DFT results

compound & case & functional & remark & result \\
\hline
a-InGaZnO (In:Ga:Zn = 4:2:3) & O atom (bonded to 1 In, 1 Ga and 1 Zn; to 2 In, 1 Ga and 1 Zn without the defect; 3.30 Å from the defect) at interstitial H (charge -1; as a hydroxyl; nearest metals In at 2.6 Å, In at 2.7 Å, In at 2.8 Å, In at 2.8 Å and Zn at 3.1 Å) & HSE06 on r2SCAN geometries & such values missed their lab check; a learned potential made the glass; it may ionize in a larger cell; metals trap two of the electrons, and in HSE06 such forms are almost never as stable as charge +1; includes a lasting rearrangement of the glass & quadrupole coupling C_Q of ¹⁷O 4.94 MHz \\
low-density amorphous InGaZnO$_4$ (4.75 g/cm³) & O atom (bonded to 1 In, 1 Ga and 1 Zn at 1.81 to 2.15 Å), defect-free quenched configuration #7 & r²SCAN & such values missed their lab check; a learned potential made the glass & quadrupole coupling C_Q of ¹⁷O 5.07 MHz; field-gradient asymmetry η 0.16 \\
a-InGaZnO (In:Ga:Zn = 1:4:1) & O atom (of a hydroxyl; neighbours Ga at 2.01 Å (which has 5 O), Ga at 2.11 Å (6 O), In at 2.25 Å (5 O); H at 0.991 Å; 0.99 Å from the defect) at an O vacancy holding two H (charge +2; as one H on metal and a hydroxyl; the missing O was bonded to 3 Ga; nearest metals Ga at 1.8 Å, Ga at 2.4 Å, Ga at 2.8 Å, Ga at 2.9 Å and Ga at 3.1 Å) & LAK on r2SCAN geometries & such values missed their lab check; a learned potential made the glass & quadrupole coupling C_Q of ¹⁷O -4.27 MHz; field-gradient asymmetry η 0.58 \\
amorphous Ga-Zn-O with Ga:Zn = 5:1 & O atom (bonded to 3 Ga at 1.84 to 1.88 Å), defect-free quenched configuration #2 & r²SCAN & such values missed their lab check; a learned potential made the glass & quadrupole coupling C_Q of ¹⁷O 5.10 MHz; field-gradient asymmetry η 0.27 \\
a-InGaZnO (In:Ga:Zn = 1:1:4) & O atom (bonded to 1 Ga and 2 Zn; 3.65 Å from the defect) at an O vacancy (charge +2; the missing O was bonded to 1 In and 3 Zn; nearest metals In at 1.6 Å, Zn at 2.5 Å, Zn at 2.5 Å, Zn at 2.7 Å and Ga at 3.0 Å) & r²SCAN & such values missed their lab check; a learned potential made the glass & quadrupole coupling C_Q of ¹⁷O -4.54 MHz; field-gradient asymmetry η 0.73 \\
amorphous In-Zn-O with In:Zn = 2:1 & O atom (of a hydroxyl; neighbours Zn at 2.05 Å (which has 4 O), In at 2.21 Å (6 O), Zn at 2.30 Å (5 O); H at 0.996 Å; 1.0 Å from the defect) at interstitial H (charge +1; as a hydroxyl; nearest metals Zn at 2.4 Å, In at 2.7 Å, In at 2.7 Å, Zn at 2.8 Å and In at 2.9 Å) & HSE06 on r2SCAN geometries & such values missed their lab check; a learned potential made the glass; includes a lasting rearrangement of the glass & quadrupole coupling C_Q of ¹⁷O -4.40 MHz; field-gradient asymmetry η 0.58 \\
amorphous In-Zn-O with In:Zn = 1:1 & O atom (bonded to 2 In and 2 Zn; 3.35 Å from the defect) at interstitial H (charge -1; as a hydroxyl; nearest metals Zn at 2.5 Å, Zn at 2.5 Å, Zn at 2.6 Å, In at 2.6 Å and In at 2.6 Å) & LAK on r2SCAN geometries & such values missed their lab check; a learned potential made the glass; metals trap two of the electrons, and in HSE06 such forms are almost never as stable as charge +1 & quadrupole coupling C_Q of ¹⁷O 1.55 MHz \\
amorphous Ga-Zn-O with Ga:Zn = 1:1 & O atom (bonded to 1 Ga and 3 Zn; 2.70 Å from the defect) at an O vacancy (charge 0; the missing O was bonded to 2 Ga and 2 Zn; nearest metals Ga at 1.4 Å, Ga at 1.6 Å, Zn at 2.3 Å, Zn at 2.8 Å and Zn at 2.9 Å) & HSE06 on r2SCAN geometries & such values missed their lab check; a learned potential made the glass & quadrupole coupling C_Q of ¹⁷O 2.40 MHz \\
amorphous In-Ga-Zn oxide (In:Ga:Zn = 2:1:2) & O atom (bonded to 3 In and 1 Zn; 3.44 Å from the defect) at interstitial H (charge +1; as a hydroxyl; nearest metals In at 2.5 Å, In at 2.7 Å, In at 2.8 Å, Zn at 2.8 Å and In at 2.9 Å) & r²SCAN & such values missed their lab check; a learned potential made the glass; includes a lasting rearrangement of the glass & quadrupole coupling C_Q of ¹⁷O 1.61 MHz; field-gradient asymmetry η 0.36 \\
amorphous In-Ga-O with In:Ga = 1:5 & O atom (bonded to 1 In and 2 Ga at 1.84 to 2.19 Å), defect-free quenched configuration #1 & HSE06 on r2SCAN geometries & such values missed their lab check; a learned potential made the glass & quadrupole coupling C_Q of ¹⁷O 5.01 MHz \\
a-InGaZnO (In:Ga:Zn = 5:1:6) & O atom (bonded to 1 In, 1 Ga and 1 Zn; 3.07 Å from the defect) at an O vacancy (charge 0; the missing O was bonded to 1 In, 1 Ga and 2 Zn; nearest metals Ga at 1.7 Å, In at 1.8 Å, Zn at 1.9 Å, Zn at 2.8 Å and Zn at 2.9 Å) & HSE06 on r2SCAN geometries & such values missed their lab check; a learned potential made the glass & quadrupole coupling C_Q of ¹⁷O 4.71 MHz \\
Ga$_2$O$_3$ in the amorphous state & O atom (bonded to 3 Ga; 2.45 Å from the defect) at interstitial H (charge -1; as H on metal; nearest metals Ga at 1.6 Å, Ga at 1.7 Å, Ga at 2.5 Å, Ga at 2.6 Å and Ga at 3.2 Å) & LAK on r2SCAN geometries & such values missed their lab check; a learned potential made the glass; usually not the lowest form at this charge & quadrupole coupling C_Q of ¹⁷O 5.27 MHz \\
amorphous In-Ga oxide (In:Ga = 1:1) & O atom (bonded to 1 In and 2 Ga; 3.75 Å from the defect) at interstitial H (charge -1; as H on metal; nearest metals In at 1.9 Å, In at 2.0 Å, Ga at 2.6 Å, In at 2.9 Å and Ga at 3.4 Å) & r²SCAN & such values missed their lab check; a learned potential made the glass; usually not the lowest form at this charge; includes a lasting rearrangement of the glass & quadrupole coupling C_Q of ¹⁷O 5.96 MHz; field-gradient asymmetry η 0.35 \\
amorphous Ga-Zn-O with Ga:Zn = 1:2 & O atom (bonded to 1 Ga and 2 Zn; 3.90 Å from the defect) at an O vacancy (charge 0; the missing O was bonded to 2 Ga and 1 Zn; nearest metals Ga at 1.6 Å, Ga at 1.6 Å, Zn at 2.9 Å, Zn at 3.4 Å and Zn at 3.4 Å) & LAK on r2SCAN geometries & such values missed their lab check; a learned potential made the glass; includes a lasting rearrangement of the glass & quadrupole coupling C_Q of ¹⁷O 4.65 MHz \\
amorphous In-Zn-O with In:Zn = 1:2 & O atom (bonded to 1 In and 3 Zn; 3.97 Å from the defect) at an O vacancy (charge 0; the missing O was bonded to 4 In; nearest metals In at 1.7 Å, In at 1.8 Å, In at 2.5 Å, Zn at 2.9 Å and In at 2.9 Å) & LAK on r2SCAN geometries & such values missed their lab check; a learned potential made the glass; includes a lasting rearrangement of the glass & quadrupole coupling C_Q of ¹⁷O -2.68 MHz \\
amorphous In-Ga-Zn oxide (In:Ga:Zn = 3:1:1) & O atom (bonded to 2 In and 1 Ga; to 2 In and 2 Ga without the defect; 3.35 Å from the defect) at an O vacancy (charge 0; the missing O was bonded to 2 In and 1 Zn; nearest metals In at 2.0 Å, Zn at 2.1 Å, In at 2.6 Å, In at 2.7 Å and Ga at 3.4 Å) & HSE06 on r2SCAN geometries & such values missed their lab check; a learned potential made the glass; it may ionize in a larger cell & quadrupole coupling C_Q of ¹⁷O 4.64 MHz \\
amorphous In-Zn-O with In:Zn = 5:1 & O atom (bonded to 3 In and 1 Zn at 1.99 to 2.28 Å), defect-free quenched configuration #2 & r2SCAN with semicore states & such values missed their lab check; a learned potential made the glass & quadrupole coupling C_Q of ¹⁷O -2.27 MHz \\
a-InGaZnO (In:Ga:Zn = 2:1:1) & O atom (bonded to 3 In and 1 Ga; 3.15 Å from the defect) at an O vacancy holding one H (charge +1; as H on metal; the missing O was bonded to 2 Ga and 1 Zn; nearest metals Ga at 1.9 Å, Zn at 1.9 Å, Ga at 2.4 Å, Ga at 2.4 Å and Ga at 3.4 Å) & LAK on r2SCAN geometries & such values missed their lab check; a learned potential made the glass & quadrupole coupling C_Q of ¹⁷O -2.07 MHz \\
a-InGaZnO (In:Ga:Zn = 1:3:2) & O atom (bonded to 2 In, 1 Ga and 1 Zn; to 1 In, 1 Ga and 1 Zn without the defect; 2.40 Å from the defect) at an O vacancy (charge 0; the missing O was bonded to 1 In and 3 Ga; nearest metals Ga at 1.4 Å, Ga at 1.5 Å, Ga at 2.4 Å, In at 2.4 Å and Ga at 3.2 Å) & r²SCAN & such values missed their lab check; a learned potential made the glass & quadrupole coupling C_Q of ¹⁷O 1.00 MHz; field-gradient asymmetry η 0.28 \\
a-InGaZnO (In:Ga:Zn = 1:1:2) & O atom (bonded to 2 In and 2 Zn; 3.19 Å from the defect) at an O vacancy holding one H (charge -1; as H on metal; the missing O was bonded to 2 In and 2 Zn; nearest metals In at 1.7 Å, Zn at 1.9 Å, Zn at 2.0 Å, Zn at 2.6 Å and Zn at 3.3 Å) & r²SCAN & such values missed their lab check; a learned potential made the glass; it may ionize in a larger cell; metals trap two of the electrons, and in HSE06 such forms are almost never as stable as charge +1; includes a lasting rearrangement of the glass & quadrupole coupling C_Q of ¹⁷O -2.00 MHz; field-gradient asymmetry η 0.12 \\
amorphous Ga-Zn-O with Ga:Zn = 2:1 & O atom (bonded to 2 Ga and 2 Zn; 3.12 Å from the defect) at an O vacancy (charge 0; the missing O was bonded to 1 Ga and 2 Zn; nearest metals Zn at 1.3 Å, Ga at 1.8 Å, Zn at 2.8 Å, Ga at 3.0 Å and Zn at 3.1 Å) & LAK on r2SCAN geometries & such values missed their lab check; a learned potential made the glass; includes a lasting rearrangement of the glass & quadrupole coupling C_Q of ¹⁷O -2.68 MHz \\
amorphous In-Ga-O with In:Ga = 3:1 & O atom (bonded to 2 In and 2 Ga at 1.90 to 2.19 Å), defect-free quenched configuration #1 & r2SCAN with semicore states & such values missed their lab check; a learned potential made the glass & quadrupole coupling C_Q of ¹⁷O 2.34 MHz \\
amorphous In-Ga-Zn oxide (In:Ga:Zn = 3:2:1) & O atom (bonded to 1 In, 2 Ga and 1 Zn; 2.13 Å from the defect) at interstitial H (charge -1; as H on metal; nearest metals In at 1.7 Å, In at 2.0 Å, Ga at 2.6 Å, Ga at 2.7 Å and Ga at 3.5 Å) & LAK on r2SCAN geometries & such values missed their lab check; a learned potential made the glass; usually not the lowest form at this charge & quadrupole coupling C_Q of ¹⁷O -3.36 MHz \\
amorphous In-Ga-Zn oxide (In:Ga:Zn = 1:2:1) & O atom (bonded to 1 In, 2 Ga and 1 Zn; 3.88 Å from the defect) at an O vacancy holding one H (charge -1; as H on metal; the missing O was bonded to 3 Ga; nearest metals Ga at 1.4 Å, Zn at 2.0 Å, Ga at 2.3 Å, Zn at 3.0 Å and Ga at 3.2 Å) & HSE06 on r2SCAN geometries & such values missed their lab check; a learned potential made the glass; metals trap two of the electrons, and in HSE06 such forms are almost never as stable as charge +1 & quadrupole coupling C_Q of ¹⁷O 1.99 MHz \\